First-principles data

Calculations on Cs$_2$Rb$_2$K$_4$Pd$_3$PtTe$_8$ in P1, #1 with rev-vdW-DF2 (remark: doubtful: it includes the strain energy of another functional's geometry) yield an energy of mixing ΔE$_{mix}$ (reference states: CsRbK$_2$Pt$_2$Te$_4$ and CsRbK$_2$Pd$_2$Te$_4$, both in space group C2) of 0.662 meV/atom.